Calculated properties

[DFT (r2SCAN)] Ti4InAlN2 [P-6m2]: ⟨q_Bader⟩(Ti) = 1.39 e, ⟨q_Bader⟩(In) = -0.86 e, ⟨q_Bader⟩(Al) = -0.86 e, ⟨q_Bader⟩(N) = -1.92 e
[DFT (r2SCAN)] F1 Nb5 O12 [Pmma, no. 51]: ⟨q_Bader⟩(Nb) = 2.94 e, ⟨q_Bader⟩(O) = -1.16 e, ⟨q_Bader⟩(F) = -0.78 e
[r2SCAN+rVV10] C11H12CoN2O4 [P-1, no. 2]: ⟨q_Bader⟩(N) = -1.34 e, ⟨q_Bader⟩(H) = 0.09 e, ⟨q_Bader⟩(Co) = 1.40 e, ⟨q_Bader⟩(C) = 0.48 e, ⟨q_Bader⟩(O) = -1.26 e
[r2SCAN+U] Sr2NiO3F [I4mm]: ⟨q_Bader⟩(Sr) = 1.62 e, ⟨q_Bader⟩(Ni) = 1.39 e, ⟨q_Bader⟩(O) = -1.25 e, ⟨q_Bader⟩(F) = -0.87 e
[r2SCAN+rVV10] zinc-blende GaBi: ⟨q_Bader⟩(Ga) = 0.27 e, ⟨q_Bader⟩(Bi) = -0.27 e
[DFT (r2SCAN)] SrPdAgAs2 [P4/nmm]: ⟨q_Bader⟩(Sr) = 1.45 e, ⟨q_Bader⟩(Pd) = -0.43 e, ⟨q_Bader⟩(Ag) = -0.03 e, ⟨q_Bader⟩(As) = -0.50 e
[DFT (r2SCAN)] Bi1 O4 V1 [Pnna, no. 52]: ⟨q_Bader⟩(Bi) = 2.02 e, ⟨q_Bader⟩(V) = 2.32 e, ⟨q_Bader⟩(O) = -1.08 e
[DFT (r2SCAN)] Mn1 Np1 Pb2 S5 [Cmc2_1, no. 36]: ⟨q_Bader⟩(Pb) = 1.12 e, ⟨q_Bader⟩(Mn) = 1.21 e, ⟨q_Bader⟩(Np) = 2.03 e, ⟨q_Bader⟩(S) = -1.10 e
[DFT (r2SCAN)] Sc2Ru6BC [Fm-3m]: ⟨q_Bader⟩(Sc) = 1.63 e, ⟨q_Bader⟩(Ru) = -0.31 e, ⟨q_Bader⟩(B) = -0.42 e, ⟨q_Bader⟩(C) = -0.99 e
[DFT (r2SCAN)] Al3 Hf2 N3 Sc4 [C2/c, no. 15]: ⟨q_Bader⟩(Sc) = 1.55 e, ⟨q_Bader⟩(Hf) = 1.49 e, ⟨q_Bader⟩(Al) = -1.08 e, ⟨q_Bader⟩(N) = -1.99 e
[r2SCAN+rVV10] Rb3 Se2 Ta1 Te2 [Fmm2, no. 42]: ⟨q_Bader⟩(Rb) = 0.80 e, ⟨q_Bader⟩(Ta) = 1.69 e, ⟨q_Bader⟩(Te) = -1.03 e, ⟨q_Bader⟩(Se) = -1.01 e
[DFT (r2SCAN)] CrPd14Bi [P4/mmm]: ⟨q_Bader⟩(Cr) = 1.03 e, ⟨q_Bader⟩(Pd) = -0.13 e, ⟨q_Bader⟩(Bi) = 0.76 e
[DFT (r2SCAN)] Li1 O4 Pt1 Rb3 [C2/c, no. 15]: ⟨q_Bader⟩(Rb) = 0.84 e, ⟨q_Bader⟩(Li) = 0.88 e, ⟨q_Bader⟩(Pt) = 1.18 e, ⟨q_Bader⟩(O) = -1.14 e
[DFT (r2SCAN)] Au1 Ga1 Mg1 [P-62m, no. 189]: ⟨q_Bader⟩(Mg) = 1.62 e, ⟨q_Bader⟩(Au) = -1.69 e, ⟨q_Bader⟩(Ga) = 0.07 e
[DFT (r2SCAN)] Au1 Mg4 Pd7 [P-1, no. 2]: ⟨q_Bader⟩(Mg) = 1.58 e, ⟨q_Bader⟩(Pd) = -0.83 e, ⟨q_Bader⟩(Au) = -0.50 e
[r2SCAN+rVV10] C11H16N4O2S [P-1]: ⟨q_Bader⟩(C) = 0.24 e, ⟨q_Bader⟩(H) = 0.18 e, ⟨q_Bader⟩(O) = -1.22 e, ⟨q_Bader⟩(N) = -0.81 e, ⟨q_Bader⟩(S) = 0.21 e
[DFT (r2SCAN)] Mo1 Zn1 Zr6 [I4/mmm, no. 139]: ⟨q_Bader⟩(Zr) = 0.43 e, ⟨q_Bader⟩(Mo) = -1.49 e, ⟨q_Bader⟩(Zn) = -1.08 e
[DFT (r2SCAN)] Ba1 Cu2 Sb2 [C2/m, no. 12]: ⟨q_Bader⟩(Ba) = 1.28 e, ⟨q_Bader⟩(Cu) = -0.09 e, ⟨q_Bader⟩(Sb) = -0.55 e
[DFT (r2SCAN)] Ag1 La6 Sn1 [I4/mmm, no. 139]: ⟨q_Bader⟩(La) = 0.46 e, ⟨q_Bader⟩(Ag) = -1.17 e, ⟨q_Bader⟩(Sn) = -1.60 e
[DFT (r2SCAN)] Au4 Ba3 In2 Mg2 [P-3m1, no. 164]: ⟨q_Bader⟩(Ba) = 1.27 e, ⟨q_Bader⟩(Mg) = 1.36 e, ⟨q_Bader⟩(Au) = -1.62 e, ⟨q_Bader⟩(In) = -0.04 e
[r2SCAN+rVV10] La3Te2S [C2/m]: ⟨q_Bader⟩(La) = 1.49 e, ⟨q_Bader⟩(Te) = -1.41 e, ⟨q_Bader⟩(S) = -1.66 e
[r2SCAN+U] Ba2Cr2Ti4O13 [C2/m]: ⟨q_Bader⟩(Ba) = 1.64 e, ⟨q_Bader⟩(Cr) = 1.87 e, ⟨q_Bader⟩(Ti) = 2.34 e, ⟨q_Bader⟩(O) = -1.26 e
[DFT (r2SCAN)] ScCuSn [P63mc]: ⟨q_Bader⟩(Sc) = 1.52 e, ⟨q_Bader⟩(Cu) = -0.68 e, ⟨q_Bader⟩(Sn) = -0.85 e
[DFT (r2SCAN)] Nb5Mo4Co [P4/mmm]: ⟨q_Bader⟩(Nb) = 0.63 e, ⟨q_Bader⟩(Mo) = -0.58 e, ⟨q_Bader⟩(Co) = -0.84 e